Simulation summary

Compound	Case	Theory	Dipole moment [D]
gaseous HfI4	name: hafnium tetraiodide	ωB97M-V without VV10//ωB97X-D3(BJ)	0.00
gaseous Si(NCO)2	name: bis(isocyanato)silicon	ωB97M-V without VV10//ωB97X-D3(BJ)	0.99